Simulation summary

amorphous In-Ga-Zn-O (In:Ga:Zn = 1:3:6), H atom (neighbours Zn at 1.58 Å (which has 3 O), In at 2.23 Å (5 O); nearest O at 2.47 and 2.54 Å) at interstitial H (charge -1; as H on metal; nearest metals Zn at 1.6 Å, In at 2.2 Å, Zn at 2.6 Å, Ga at 2.7 Å and Ga at 3.1 Å); DFT (r2SCAN) (remark: such values missed their lab check, which had only other elements; a learned potential made the glass; usually not the lowest form at this charge; includes a lasting rearrangement of the glass); electric quadrupole coupling constant C_Q of the ²H nucleus: 0.076 MHz; electric field gradient asymmetry parameter: 0.09
amorphous In-Ga-Zn-O (In:Ga:Zn = 3:2:1), H atom (neighbours In at 1.85 Å (which has 5 O), In at 1.87 Å (4 O); nearest O at 2.34 and 2.46 Å) at interstitial H (charge -1; as H on metal; nearest metals In at 1.8 Å, In at 1.9 Å, In at 2.7 Å, In at 3.0 Å and Zn at 3.2 Å); DFT (r2SCAN) (remark: such values missed their lab check, which had only other elements; a learned potential made the glass; usually not the lowest form at this charge); electric quadrupole coupling constant C_Q of the ²H nucleus: 0.065 MHz; electric field gradient asymmetry parameter: 0.34
amorphous InZnO_x (In/Zn = 2/1), H atom (neighbours Zn at 1.70 Å (which has 3 O), In at 2.15 Å (5 O); nearest O at 2.58 and 2.64 Å; H at 1.70 Å) at two interstitial H from a split H2 (charge 0; as one H on metal and a hydroxyl; the metals nearest to either H are Zn at 1.7 Å, In at 2.1 Å, In at 2.6 Å, In at 2.8 Å and In at 2.9 Å); LAK on r2SCAN geometries (remark: such values missed their lab check, which had only other elements; a learned potential made the glass); electric quadrupole coupling constant C_Q of the ²H nucleus: 0.034 MHz; electric field gradient asymmetry parameter: 0.58
amorphous In-Ga-Zn-O (In:Ga:Zn = 2:1:3), H atom (of a hydroxyl; nearest O at 0.996 and 1.66 Å; its O has Zn at 1.94 Å (which has 4 O), Zn at 2.08 Å (4 O), Zn at 2.26 Å (5 O)) at interstitial H (charge -1; as a hydroxyl; nearest metals Zn at 2.3 Å, Zn at 2.3 Å, Zn at 2.5 Å, Zn at 2.6 Å and Zn at 2.8 Å); DFT (r2SCAN) (remark: such values missed their lab check, which had only other elements; a learned potential made the glass; metals trap two of the electrons, and in HSE06 such forms are almost never as stable as charge +1; includes a lasting rearrangement of the glass); electric quadrupole coupling constant C_Q of the ²H nucleus: 0.204 MHz; electric field gradient asymmetry parameter: 0.10
amorphous InGaO_x (In/Ga = 1/1), H atom (neighbours Ga at 1.60 Å (which has 2 O), In at 2.02 Å (5 O); nearest O at 2.36 and 2.43 Å) at an O vacancy with one H 2.4 Å away (charge -1; as H on metal; the missing O was bonded to 1 In and 2 Ga; the metals nearest to the vacant site are Ga at 1.3 Å, In at 1.9 Å, Ga at 2.2 Å, Ga at 3.6 Å and In at 3.6 Å); DFT (r2SCAN) (remark: such values missed their lab check, which had only other elements; a learned potential made the glass; metals trap two of the electrons, and in HSE06 such forms are almost never as stable as charge +1); electric quadrupole coupling constant C_Q of the ²H nucleus: 0.092 MHz; electric field gradient asymmetry parameter: 0.04
amorphous In-Ga oxide (In:Ga = 1:5), H atom (neighbours Ga at 1.58 Å (which has 3 O), In at 2.17 Å (5 O); nearest O at 2.44 and 2.59 Å) at an O vacancy with one H 3.0 Å away (charge -1; as H on metal; the missing O was bonded to 3 Ga; the metals nearest to the vacant site are Ga at 1.4 Å, Ga at 1.7 Å, Ga at 2.2 Å, Ga at 3.5 Å and Ga at 3.5 Å); HSE06 on r2SCAN geometries (remark: such values missed their lab check, which had only other elements; a learned potential made the glass; metals trap two of the electrons, and in HSE06 such forms are almost never as stable as charge +1; includes a lasting rearrangement of the glass); electric quadrupole coupling constant C_Q of the ²H nucleus: 0.082 MHz; electric field gradient asymmetry parameter: 0.13
amorphous In-Ga-Zn-O (In:Ga:Zn = 4:1:1), H atom (neighbours In at 1.80 Å (which has 5 O), In at 2.18 Å (4 O); nearest O at 2.54 and 2.55 Å) at an O vacancy with one H 4.0 Å away (charge -1; as H on metal; the missing O was bonded to 4 In; the metals nearest to the vacant site are In at 1.7 Å, In at 1.9 Å, In at 2.0 Å, Zn at 3.7 Å and Ga at 3.8 Å); LAK on r2SCAN geometries (remark: such values missed their lab check, which had only other elements; a learned potential made the glass; metals trap two of the electrons, and in HSE06 such forms are almost never as stable as charge +1); electric quadrupole coupling constant C_Q of the ²H nucleus: 0.061 MHz; electric field gradient asymmetry parameter: 0.20
amorphous In-Ga-Zn-O (In:Ga:Zn = 2:3:1), H atom (neighbours Ga at 1.62 Å (which has 3 O), In at 1.98 Å (5 O); nearest O at 2.77 and 2.77 Å) at an O vacancy holding one H (charge +1; as H on metal; the missing O was bonded to 1 In and 2 Ga; nearest metals Ga at 1.8 Å, In at 1.9 Å, Ga at 2.8 Å, Ga at 3.3 Å and Ga at 3.4 Å); DFT (r2SCAN) (remark: such values missed their lab check, which had only other elements; a learned potential made the glass); electric quadrupole coupling constant C_Q of the ²H nucleus: 0.077 MHz; electric field gradient asymmetry parameter: 0.21
amorphous InZnO_x (In/Zn = 1/3), H atom (neighbours Zn at 1.65 Å (which has 4 O), Zn at 1.68 Å (3 O); nearest O at 2.53 and 2.75 Å) at an O vacancy with one H 3.7 Å away (charge -1; as H on metal; the missing O was bonded to 4 Zn; the metals nearest to the vacant site are Zn at 1.3 Å, Zn at 1.7 Å, Zn at 1.7 Å, Zn at 2.8 Å and In at 3.3 Å); LAK on r2SCAN geometries (remark: such values missed their lab check, which had only other elements; a learned potential made the glass; it may ionize in a larger cell; metals trap two of the electrons, and in HSE06 such forms are almost never as stable as charge +1; includes a lasting rearrangement of the glass); electric quadrupole coupling constant C_Q of the ²H nucleus: 0.066 MHz; electric field gradient asymmetry parameter: 0.43
amorphous InZnO_x (In/Zn = 5/1), H atom (neighbours Zn at 1.67 Å (which has 3 O), In at 2.18 Å (4 O); nearest O at 2.84 and 2.90 Å) at an O vacancy holding two H (charge +2; as one H on metal and a hydroxyl; the missing O was bonded to 2 In and 1 Zn; nearest metals Zn at 1.8 Å, In at 2.2 Å, In at 2.5 Å, In at 3.4 Å and In at 3.4 Å); HSE06 on r2SCAN geometries (remark: such values missed their lab check, which had only other elements; a learned potential made the glass); electric quadrupole coupling constant C_Q of the ²H nucleus: 0.042 MHz; electric field gradient asymmetry parameter: 0.57
amorphous In-Ga oxide (In:Ga = 3:1), H atom (of a hydroxyl; nearest O at 1.000 and 1.73 Å; its O has Ga at 2.05 Å (which has 5 O), In at 2.20 Å (6 O), In at 2.47 Å (5 O)) at interstitial H (charge +1; as a hydroxyl; nearest metals Ga at 2.4 Å, In at 2.6 Å, In at 2.7 Å, In at 2.9 Å and In at 3.1 Å); DFT (r2SCAN) (remark: such values missed their lab check, which had only other elements; a learned potential made the glass); electric quadrupole coupling constant C_Q of the ²H nucleus: 0.194 MHz; electric field gradient asymmetry parameter: 0.04
amorphous InZnO_x (In/Zn = 1/1), H atom (neighbours In at 1.88 Å (which has 4 O), Zn at 1.99 Å (5 O), In at 2.16 Å (5 O); nearest O at 2.54 and 2.54 Å) at interstitial H (charge -1; as H on metal; nearest metals In at 1.9 Å, Zn at 2.0 Å, In at 2.2 Å, In at 3.0 Å and In at 3.4 Å); DFT (r2SCAN) (remark: such values missed their lab check, which had only other elements; a learned potential made the glass; usually not the lowest form at this charge; includes a lasting rearrangement of the glass); electric quadrupole coupling constant C_Q of the ²H nucleus: 0.032 MHz; electric field gradient asymmetry parameter: 0.46
amorphous GaZnO_x (Ga/Zn = 1/5), H atom (neighbours Zn at 1.77 Å (which has 4 O), Zn at 1.78 Å (4 O); nearest O at 2.58 and 2.59 Å) at interstitial H (charge -1; as H on metal; nearest metals Zn at 1.8 Å, Zn at 1.8 Å, Zn at 2.6 Å, Zn at 2.8 Å and Zn at 2.8 Å); DFT (r2SCAN) (remark: such values missed their lab check, which had only other elements; a learned potential made the glass; usually not the lowest form at this charge); electric quadrupole coupling constant C_Q of the ²H nucleus: 0.051 MHz; electric field gradient asymmetry parameter: 0.10
amorphous InGaO_x (In/Ga = 1/2), H atom (neighbours Ga at 1.55 Å (which has 3 O); nearest O at 2.43 and 2.52 Å) at an O vacancy holding one H (charge -1; as H on metal; the missing O was bonded to 2 In and 1 Ga; nearest metals In at 1.9 Å, In at 1.9 Å, Ga at 1.9 Å, In at 3.3 Å and Ga at 3.5 Å); LAK on r2SCAN geometries (remark: such values missed their lab check, which had only other elements; a learned potential made the glass; metals trap two of the electrons, and in HSE06 such forms are almost never as stable as charge +1); electric quadrupole coupling constant C_Q of the ²H nucleus: 0.080 MHz; electric field gradient asymmetry parameter: 0.04
amorphous InZnO_x (In/Zn = 1/2), H atom (neighbours Zn at 1.62 Å (which has 4 O), In at 1.82 Å (4 O); nearest O at 2.58 and 2.59 Å) at an O vacancy holding two H (charge 0; as two H on metals; the missing O was bonded to 1 In and 3 Zn; nearest metals Zn at 1.8 Å, In at 1.8 Å, Zn at 2.2 Å, Zn at 2.7 Å and In at 3.2 Å); LAK on r2SCAN geometries (remark: such values missed their lab check, which had only other elements; a learned potential made the glass); electric quadrupole coupling constant C_Q of the ²H nucleus: 0.098 MHz; electric field gradient asymmetry parameter: 0.09
amorphous In-Ga-Zn-O (In:Ga:Zn = 1:1:2), H atom (of a hydroxyl; nearest O at 0.988 and 2.45 Å; its O has Zn at 1.98 Å (which has 4 O), In at 2.27 Å (5 O), In at 2.31 Å (5 O); H at 1.59 Å) at two interstitial H from a split H2 (charge 0; as one H on metal and a hydroxyl; the metals nearest to either H are Zn at 1.6 Å, Zn at 2.5 Å, In at 2.6 Å, In at 2.6 Å and In at 2.8 Å); DFT (r2SCAN) (remark: such values missed their lab check, which had only other elements; a learned potential made the glass); electric quadrupole coupling constant C_Q of the ²H nucleus: 0.227 MHz; electric field gradient asymmetry parameter: 0.01
amorphous In-Ga-Zn oxide (In:Ga:Zn = 1:4:1), H atom (of a hydroxyl; nearest O at 0.970 and 2.35 Å; its O has Ga at 1.89 Å (which has 4 O), In at 2.35 Å (6 O), Zn at 2.38 Å (5 O)) at interstitial H (charge +1; as a hydroxyl; nearest metals Ga at 2.4 Å, In at 2.7 Å, Ga at 3.0 Å, Zn at 3.1 Å and Ga at 3.4 Å); DFT (r2SCAN) (remark: such values missed their lab check, which had only other elements; a learned potential made the glass); electric quadrupole coupling constant C_Q of the ²H nucleus: 0.287 MHz; electric field gradient asymmetry parameter: 0.07
amorphous In-Ga-Zn oxide (In:Ga:Zn = 10:1:1), H atom (neighbours In at 1.78 Å (which has 5 O); nearest O at 2.63 and 2.71 Å) at an O vacancy holding one H (charge -1; as H on metal; the missing O was bonded to 4 In; nearest metals In at 1.7 Å, In at 1.9 Å, In at 2.6 Å, In at 2.6 Å and In at 4.0 Å); DFT (r2SCAN) (remark: such values missed their lab check, which had only other elements; a learned potential made the glass; it may ionize in a larger cell; metals trap two of the electrons, and in HSE06 such forms are almost never as stable as charge +1); electric quadrupole coupling constant C_Q of the ²H nucleus: 0.050 MHz; electric field gradient asymmetry parameter: 0.09
amorphous Ga2O3, H atom (neighbours Ga at 1.59 Å (which has 4 O); nearest O at 2.40 and 2.61 Å) at an O vacancy holding one H (charge -1; as H on metal; the missing O was bonded to 3 Ga; nearest metals Ga at 1.4 Å, Ga at 1.5 Å, Ga at 2.6 Å, Ga at 2.8 Å and Ga at 3.4 Å); HSE06 on r2SCAN geometries (remark: such values missed their lab check, which had only other elements; a learned potential made the glass; the structure isn't a minimum in HSE06; metals trap two of the electrons); electric quadrupole coupling constant C_Q of the ²H nucleus: 0.067 MHz; electric field gradient asymmetry parameter: 0.06
amorphous GaZnO_x (Ga/Zn = 5/1), H atom (neighbours Ga at 1.55 Å (which has 3 O), Ga at 2.13 Å (3 O); nearest O at 2.69 and 2.76 Å) at an O vacancy holding one H (charge -1; as H on metal; the missing O was bonded to 3 Ga; nearest metals Ga at 1.6 Å, Ga at 2.1 Å, Ga at 2.2 Å, Zn at 3.2 Å and Ga at 3.6 Å); HSE06 on r2SCAN geometries (remark: such values missed their lab check, which had only other elements; a learned potential made the glass; metals trap two of the electrons); electric quadrupole coupling constant C_Q of the ²H nucleus: 0.085 MHz; electric field gradient asymmetry parameter: 0.10
amorphous GaZnO_x (Ga/Zn = 2/1), H atom (neighbours Ga at 1.56 Å (which has 3 O), Ga at 2.05 Å (3 O); nearest O at 2.45 and 2.63 Å) at an O vacancy holding one H (charge -1; as H on metal; the missing O was bonded to 3 Ga; nearest metals Ga at 1.5 Å, Ga at 1.7 Å, Ga at 2.1 Å, Zn at 3.6 Å and Ga at 3.6 Å); HSE06 on r2SCAN geometries (remark: such values missed their lab check, which had only other elements; a learned potential made the glass; metals trap two of the electrons); electric quadrupole coupling constant C_Q of the ²H nucleus: 0.084 MHz; electric field gradient asymmetry parameter: 0.14
amorphous In-Ga-Zn-O (In:Ga:Zn = 3:1:2), H atom (of a hydroxyl; nearest O at 1.041 and 1.46 Å; its O has Ga at 1.92 Å (which has 4 O), In at 2.24 Å (5 O), In at 2.27 Å (6 O)) at interstitial H (charge -1; as a hydroxyl; nearest metals Ga at 2.3 Å, Zn at 2.5 Å, In at 2.6 Å, In at 2.8 Å and Zn at 2.8 Å); LAK on r2SCAN geometries (remark: such values missed their lab check, which had only other elements; a learned potential made the glass; it may ionize in a larger cell; metals trap two of the electrons, and in HSE06 such forms are almost never as stable as charge +1); electric quadrupole coupling constant C_Q of the ²H nucleus: 0.111 MHz; electric field gradient asymmetry parameter: 0.10
amorphous In-Ga-Zn-O (In:Ga:Zn = 5:1:3), H atom (of a hydroxyl; nearest O at 1.007 and 1.63 Å; its O has Zn at 2.02 Å (which has 5 O), In at 2.17 Å (5 O), In at 2.54 Å (6 O)) at interstitial H (charge -1; as a hydroxyl; nearest metals Zn at 2.3 Å, In at 2.6 Å, Ga at 2.8 Å, In at 2.9 Å and Zn at 3.0 Å); HSE06 on r2SCAN geometries (remark: such values missed their lab check, which had only other elements; a learned potential made the glass; it may ionize in a larger cell; metals trap two of the electrons, and in HSE06 such forms are almost never as stable as charge +1); electric quadrupole coupling constant C_Q of the ²H nucleus: 0.179 MHz; electric field gradient asymmetry parameter: 0.05
amorphous InGaO_x (In/Ga = 2/1), H atom (of a hydroxyl; nearest O at 0.994 and 1.74 Å; its O has Ga at 1.92 Å (which has 4 O), Ga at 2.17 Å (5 O), In at 2.37 Å (6 O)) at interstitial H (charge +1; as a hydroxyl; nearest metals Ga at 2.2 Å, Ga at 2.5 Å, In at 2.7 Å, In at 2.8 Å and Ga at 2.8 Å); LAK on r2SCAN geometries (remark: such values missed their lab check, which had only other elements; a learned potential made the glass); electric quadrupole coupling constant C_Q of the ²H nucleus: 0.206 MHz; electric field gradient asymmetry parameter: 0.11
amorphous In-Ga-Zn-O (In:Ga:Zn = 3:1:1), H atom (neighbours In at 1.84 Å (which has 5 O); nearest O at 2.74 and 2.79 Å; H at 2.05 Å) at an O vacancy holding two H (charge +2; as one H on metal and a hydroxyl; the missing O was bonded to 4 In; nearest metals In at 2.1 Å, In at 2.5 Å, In at 2.6 Å, In at 3.1 Å and In at 3.7 Å); DFT (r2SCAN) (remark: such values missed their lab check, which had only other elements; a learned potential made the glass); electric quadrupole coupling constant C_Q of the ²H nucleus: 0.037 MHz; electric field gradient asymmetry parameter: 0.21
amorphous GaZnO_x (Ga/Zn = 1/2), H atom (of a hydroxyl; nearest O at 1.002 and 1.57 Å; its O has Ga at 1.83 Å (which has 4 O), Zn at 1.98 Å (4 O)) at an O vacancy holding two H (charge +2; as one H on metal and a hydroxyl; the missing O was bonded to 2 Ga and 1 Zn; nearest metals Ga at 1.9 Å, Ga at 1.9 Å, Ga at 2.9 Å, Zn at 3.0 Å and Zn at 3.3 Å); HSE06 on r2SCAN geometries (remark: such values missed their lab check, which had only other elements; a learned potential made the glass); electric quadrupole coupling constant C_Q of the ²H nucleus: 0.186 MHz; electric field gradient asymmetry parameter: 0.10
amorphous InZnO_x (In/Zn = 1/5), H atom (neighbours Zn at 1.62 Å (which has 3 O), Zn at 1.87 Å (4 O), Zn at 2.05 Å (4 O); nearest O at 2.69 and 2.72 Å) at interstitial H (charge -1; as H on metal; nearest metals Zn at 1.6 Å, Zn at 1.9 Å, Zn at 2.1 Å, Zn at 3.0 Å and Zn at 3.1 Å); HSE06 on r2SCAN geometries (remark: such values missed their lab check, which had only other elements; a learned potential made the glass; usually not the lowest form at this charge); electric quadrupole coupling constant C_Q of the ²H nucleus: 0.058 MHz; electric field gradient asymmetry parameter: 0.58
amorphous In-Ga-Zn-O (In:Ga:Zn = 1:3:2), H atom (neighbours Zn at 1.68 Å (which has 3 O), In at 2.05 Å (5 O); nearest O at 2.76 and 2.81 Å) at an O vacancy holding one H (charge +1; as H on metal; the missing O was bonded to 2 In, 1 Ga and 1 Zn; nearest metals In at 2.0 Å, Zn at 2.1 Å, In at 2.4 Å, Ga at 3.0 Å and Ga at 3.3 Å); HSE06 on r2SCAN geometries (remark: such values missed their lab check, which had only other elements; a learned potential made the glass); electric quadrupole coupling constant C_Q of the ²H nucleus: 0.047 MHz; electric field gradient asymmetry parameter: 0.56
amorphous GaZnO_x (Ga/Zn = 1/1), H atom (neighbours Ga at 1.64 Å (which has 2 O), Zn at 1.72 Å (3 O); nearest O at 2.44 and 2.52 Å) at an O vacancy holding one H (charge -1; as H on metal; the missing O was bonded to 2 Ga and 1 Zn; nearest metals Ga at 1.2 Å, Ga at 1.8 Å, Zn at 2.1 Å, Ga at 3.4 Å and Ga at 3.7 Å); HSE06 on r2SCAN geometries (remark: such values missed their lab check, which had only other elements; a learned potential made the glass; metals trap two of the electrons); electric quadrupole coupling constant C_Q of the ²H nucleus: 0.080 MHz; electric field gradient asymmetry parameter: 0.28
InGaZnO4 in the amorphous phase, H atom (neighbours Zn at 1.61 Å (which has 3 O), Ga at 1.90 Å (5 O); nearest O at 2.55 and 2.55 Å) at an O vacancy with one H 2.2 Å away (charge -1; as H on metal; the missing O was bonded to 1 In, 1 Ga and 1 Zn; the metals nearest to the vacant site are In at 1.6 Å, Ga at 1.7 Å, Zn at 2.5 Å, Zn at 2.7 Å and Ga at 3.7 Å); DFT (r2SCAN) (remark: such values missed their lab check, which had only other elements; a learned potential made the glass; metals trap two of the electrons, and in HSE06 such forms are almost never as stable as charge +1); electric quadrupole coupling constant C_Q of the ²H nucleus: 0.061 MHz; electric field gradient asymmetry parameter: 0.32
amorphous In-Ga-Zn-O (In:Ga:Zn = 2:1:2), H atom (of a hydroxyl; nearest O at 1.011 and 1.61 Å; its O has Zn at 2.03 Å (which has 4 O), In at 2.15 Å (6 O), In at 2.29 Å (6 O)) at interstitial H (charge +1; as a hydroxyl; nearest metals In at 2.6 Å, Zn at 2.7 Å, In at 2.7 Å, Ga at 2.7 Å and In at 3.0 Å); DFT (r2SCAN) (remark: such values missed their lab check, which had only other elements; a learned potential made the glass); electric quadrupole coupling constant C_Q of the ²H nucleus: 0.172 MHz; electric field gradient asymmetry parameter: 0.04
amorphous In-Ga-Zn-O (In:Ga:Zn = 1:2:1), H atom (of a hydroxyl; nearest O at 0.989 and 1.75 Å; its O has Zn at 2.02 Å (which has 4 O), In at 2.22 Å (6 O), In at 2.28 Å (6 O)) at interstitial H (charge -1; as a hydroxyl; nearest metals Zn at 2.3 Å, Ga at 2.6 Å, In at 2.7 Å, In at 2.7 Å and In at 2.8 Å); DFT (r2SCAN) (remark: such values missed their lab check, which had only other elements; a learned potential made the glass; metals trap two of the electrons, and in HSE06 such forms are almost never as stable as charge +1; includes a lasting rearrangement of the glass); electric quadrupole coupling constant C_Q of the ²H nucleus: 0.219 MHz; electric field gradient asymmetry parameter: 0.06